Calculated properties

Crystal; Symmetry; Method; Result; measured
NbS3-I; P-1; r²SCAN+rVV10; "D_calc 4.09 g/cm3; decomposition energy ΔE_d (compound minus competing phases) 21 meV atom⁻¹; cohesive energy per atom 4.95 eV/atom"; density = 4.143 g/cm³ (distorted ZrSe3 type)
MnCrTcO6; No. 102; r²SCAN+U; "D_calc 5.57 g/cm3; decomposition energy ΔE_d (compound minus competing phases) 31 meV atom⁻¹"; -
Sc3Ti; No. 194; DFT (PBE); "D_calc 3.36 g/cm3; decomposition energy ΔE_d (compound minus competing phases) 66 meV atom⁻¹; cohesive energy per atom 4.34 eV/atom; electronic density of states at the Fermi level N(E_F) 1.76 per eV per atom"; -
Lu2Fe3Al; P63/mmc; r2SCAN meta-GGA; "D_calc 9.19 g/cm3; decomposition energy ΔE_d (compound minus competing phases) 0 meV atom⁻¹; cohesive energy per atom 4.57 eV/atom; electronic density of states at the Fermi level N(E_F) 0.72 per eV per atom"; -